Computed values

Calculations on an O atom (bonded to 1 In, 1 Ga and 1 Zn at 1.80 to 2.19 Å) in amorphous 1:3:2 indium-gallium-zinc oxide (defect-free, melt-quenched sample 2) with LAK on r2SCAN geometries (remark: such values missed their lab check; a learned potential made the glass) yield a C_Q(¹⁷O) of 4.77 MHz. Calculations on the reaction MoCl4* + H2 → MoHCl3* + HCl on hydroxylated monoclinic ZrO2(-111), with 4.5 bridging OH per nm², carrying the product of MoCl5 → MoCl4* + Cl* (in-plane cell area 1.33 nm², pressure of the gas 10 Pa) with transition-state theory on r2SCAN+rVV10 (remark: not checked against measurements; an unconfirmed saddle; the precursor's own reaction is doubtful; the reference surface relaxed to a lower form; with estimated vibrations) yield a base-10 logarithm of the per-site net rate in s⁻¹ at 150 °C, assuming no competing reactions of -14.4, a base-10 logarithm of the per-site net rate in s⁻¹ at 250 °C, assuming no competing reactions of -10.7, a base-10 logarithm of the per-site net rate in s⁻¹ at 350 °C, assuming no competing reactions of -8.4 and a base-10 logarithm of the per-site net rate in s⁻¹ at 450 °C, assuming no competing reactions of -6.7. Calculations on the gas-phase reaction SiMe3(iBu) → SiHMe3 + Me2C=CH2 with CCSD(T)//PBE0-D3(BJ) (remark: not checked against measurements) yield a ΔH‡_298K for a single step of 340.9 kJ/mol. Calculations on the etch step (*O)2Si(OH)2 + H2O(g) → (*O)Si(OH)3 + *OH (H2O breaking the Si-O back bond) on hydroxylated α-quartz SiO2(0001) with 9.7 geminal silanols per nm² (A = 1.44 nm² per surface cell) with RPBE//r2SCAN+rVV10 (remark: r2SCAN+rVV10 missed its lab check on barriers) yield an intrinsic barrier from the adsorbed state of 2.07 eV, an E_TS relative to the separated reactants of 1.85 eV and a reverse reaction barrier of 1.20 eV. Calculations on Al,Sc-codoped m-HfO2 (P21/c), 3.12% Al and 3.12% Sc per cation site, compensating V_O on 1.56% of O sites (zero pressure, one Hf30AlScO63 SQS) with DFT (r2SCAN) (remark: not checked against measurements) yield a short lattice constant of the pseudocubic cell of 5.116 Å, an intermediate edge length of the pseudocubic cell of 5.167 Å and a long-axis lattice parameter of the pseudocubic cell of 5.275 Å. Calculations on the reaction Si2H6* → 2 SiH3* on Si-terminated C49-TiSi2(021) (axes a < c < b) with harmonic transition-state theory on optB88-vdW//rev-vdW-DF2 (remark: the same calculation in rev-vdW-DF2 missed its lab check on barriers; the path may rise further; only an estimate, as no saddle converged; further bonds break past the saddle) yield a log10 of the forward rate coefficient in s⁻¹ at 200 °C of 10.5, a log10 of the forward rate coefficient in s⁻¹ at 300 °C of 10.8, a log10 of the forward rate coefficient in s⁻¹ at 400 °C of 11.0, a log10 of the reverse reaction rate per site in s⁻¹ at unit coverages and 300 °C of -1.2 and a log₁₀ of the surface reaction probability per collision from the gas phase at 300 °C of -2.0. With ωB97M-V/SMD//B3LYP-D4 with no outer waters, we obtain for [Sc(H2O)7]³⁺(aq) + HO2⁻(aq) ⇌ [Sc(HO2)(H2O)5]²⁺(aq) + 2 H2O (ligand, in any protonation state: peroxide) (remark: this method missed its lab check; the method's mean absolute error on like measurements is 8.1 log units) a binding constant expressed as log10 K at 25 °C of 23.3 and a standard free energy of reaction (ΔG°_r, 25 °C) of -132.9 kJ/mol. With transition-state theory on r2SCAN+rVV10, we obtain for the reaction Zr(NMe2)4 → Zr(NMe2)3* + NMe2* (Zr(NMe2)4 = tetrakis(dimethylamido)zirconium) on clean Mo(110) surface (in-plane cell area 1.12 nm², pressure of the gas 10 Pa) (remark: this method missed its lab check on sticking probabilities; a higher saddle may lie on the way; crowded by its periodic images) a log10(ν / s⁻¹) of the reaction out of the adsorbed state at 250 °C of 13.3 and a log10 of the first-order rate constant for reaction of the adsorbed species, in s⁻¹, at 250 °C of 8.9.